Computed values

Q: What does r2SCAN give for Na on an interstitial site at the Cd core of the interstitial-type Frank partial dislocation in cadmium(II) telluride (F-43m) (Burgers vector b = 1/3⟨111⟩, dislocation line ∥ ⟨110⟩, stacking fault plane (111), most stable core found, defect spacing along the line 18.5 Å)?
A: The distance from Na to its nearest atom (in the bulk, charge +1) is 3.07 Å and the Löwdin charge of Na (in the bulk, charge +1) is 0.57 e.